DFT results

Crystal & System & Theory & Remark & Result \\
\hline
bare (001) surface of monoclinic HfO₂ & C atom (in C4H10AlO; bonded to H, O and 2 C) of reacted AlMe2(OiPr) (split into C4H10AlO (on Hf and O) and CH3 (on Hf)), θ = 0.95 nm⁻² & PBEsol ΔSCF on r²SCAN+rVV10 geometries & not checked against measurements; the surface is metastable, as it has a lower form; other products may be lower & C 1s binding energy shift relative to C bonded to H, O and 2 C in gas-phase AlMe2(OiPr) 0.03 eV \\
amorphous SiO2 with 4.1 F per nm² & C atom (bonded to 3 H and C; one of 8 alike) of intact adsorbed Hf(NEt2)4, coverage 0.69 per nm² & PBEsol ΔSCF on r²SCAN+rVV10 geometries & not checked against measurements; one small patch, and a learned potential made the glass; the surface is metastable, as it has a lower form & core-level C 1s binding-energy shift (relative to C bonded to 3 H and C in gaseous Hf(NEt2)4) 0.40 eV \\
hydroxylated α-Al₂O₃(0001) slab carrying 15.3 bridging OH groups per square nanometer of surface & C atom (in C4H12N2Sb; bonded to 3 H and N; one of 4 alike) of the adsorbed product of the step O-H* + Sb(NMe2)3 → O-Sb(NMe2)2* + HNMe2, θ = 0.73 nm⁻² & HSE06 ΔSCF on r²SCAN+rVV10 geometries & not checked against measurements; the product may have lower forms; less sure, as electrons probably drifted into a level that the hole pulls down & core-level C 1s binding-energy shift (relative to C bonded to 3 H and N in gaseous Sb(NMe2)3) -0.79 eV \\
Si(100)-(2×1), with one F on each dimer atom & C atom (in CH2O2; bonded to H and 2 O, and to Si of the surface) of reacted HCOOH (inserted into a surface Si-Si bond), coverage 0.85 per nm² & r²SCAN ΔSCF on r²SCAN+rVV10 geometries & not checked against measurements; other products may be lower & C 1s core-level binding energy shift ΔEB referenced to C coordinated by H and 2 O in the free HCOOH molecule -2.28 eV; initial-state part of the C 1s BE shift, referenced to C bonded to H and 2 O in gaseous HCOOH 0.90 eV; final-state relaxation contribution to the C 1s core-level binding-energy shift vs. gaseous HCOOH (C bonded to H and 2 O) -3.18 eV \\
Pt(111) with one fcc-bound O atom per four top-layer Pt atoms (2×2 periodicity) & C atom (in C9H9O3Ru; bonded to O and Ru) of the adsorbed product of the step Ru(dmbd)(CO)3 → C9H9O3Ru* + H* (Ru(dmbd)(CO)3 dissociates at a C-H bond of one of the diene's methyls; dmbd = 2,3-dimethylbutadiene), θ = 0.94 nm⁻² & PBEsol ΔSCF on r²SCAN+rVV10 geometries & not checked against measurements; the program warned about the relaxation's electronic state; the product may have lower forms & C 1s core-level shift (CLS), vacuum-referenced by adding the adsorbate-free surface's work function, from the C with bonded neighbors O and Ru in gaseous Ru(dmbd)(CO)₃ -0.81 eV \\
4H-SiC & arsenic–phosphorus complex (As_Si–P_Si), 4H polytype, charge 0, on the Si site with 4 C at 1.88 to 1.89 Å and the Si site with 4 C at 1.89 to 1.90 Å, atom: C with 1 P at 1.67 Å and 2 Si at 1.83 Å, 1.7 Å from the defect & HSE06 ΔSCF on r²SCAN geometries & such values missed their lab check & C 1s XPS chemical shift vs. the equivalent site in the defect-free crystal -1.03 eV; C 1s core-level binding energy shift relative to the average over C sites in the perfect crystal -1.05 eV \\